Computed values

DFT (PBEsol) gives PbRuSeZr6 (space group P-6, #174) a cell volume per atom of 20.5 Å³ per atom.
Boltzmann equation in PET-MAD, on a structure that the potential relaxed and DFT didn't predicts that NiO3Ra (space group P6_3/mmc, #194) (temperature: 300) has a mean lattice thermal conductivity κ_L at 300 K (BTE, machine learning potential) of 15.93 W m-1 K-1, a phonon thermal conductivity in the direction of highest conductivity at 300 K from Boltzmann transport calculations with an ML potential of 42.36 W m-1 K-1, a Boltzmann-transport lattice thermal conductivity κ_l along the poorest-conducting direction at 300 K from a machine-learned force field of 2.72 W m-1 K-1, a κ_L,max/κ_L,min at 300 K (MLIP, BTE) of 15.57, an isotopically pure mean κ_L at 300 K (MLIP, BTE) of 16.87 W m-1 K-1 and a MLIP-predicted mean relative line width of the phonon modes at 300 K from the Peierls-Boltzmann equation of 1.2 %.
r²SCAN+rVV10 predicts that Bi4BrI3 (space group Cmc2_1, #36) has an electron DOS mass of 0.59 m_e, a m*_e along the lightest axis of 0.14 m_e, a largest principal value of the conduction-band effective mass tensor of 2.90 m_e, an interband spacing to the next-higher band at the electron band edge of 0.01 eV, a hole density-of-states effective mass of 1.44 m_e and a hole effective mass in the lightest direction of 0.57 m_e.
DFT (PBEsol) gives HfSbTc (space group I4/mmm, #139) an Allen–Dynes logarithmic average frequency of 15.2 meV, a clean-limit London penetration depth of 71 nm, a coherence length ξ of the defect-free superconductor of 1527 nm and a product λ⟨ω²⟩ of EPC constant and mean square phonon frequency of 132 meV².